Computed values

hydrogenated amorphous silicon carbide (a-SiC:H, 42 at.% H, Si40C44H60 cell), one Xe atom, most stable site in a single supercell, center 2.22 Å from the nearest unperturbed host atom, shortest guest–host distance d(Xe–H) = 2.44 Å; r²SCAN on r²SCAN+rVV10 geometries (remark: not checked against measurements; the glass is a bond-switching model); solution energy (from the free gas, negative if bound): 1.00 eV
the aqueous cleavage of the Si-N bond of Si(NH2)2(OH)-NHSiH3 (a cluster model of silicon nitride) by two HF, 3 further explicit waters, etchant at 1 mol/L, its parts already together, associative path; PBE0-D3(BJ)/SMD//B3LYP-D4 (remark: this method missed its lab check); Gibbs energy of the reactant complex relative to the separated reactants (25 °C): -18.8 kJ/mol; Gibbs energy of the first transition state relative to the separated reactants (Si-F forms, 25 °C): 8.1 kJ/mol; Gibbs energy of the first intermediate relative to the separated reactants (adduct, 25 °C): -42.9 kJ/mol; Gibbs energy of the second transition state relative to the separated reactants (3 H transfers, 25 °C): -38.1 kJ/mol; Gibbs energy of the second intermediate relative to the separated reactants (adduct, 25 °C): -69.0 kJ/mol; Gibbs energy of the third transition state relative to the separated reactants (Si-F forms, 25 °C): -39.5 kJ/mol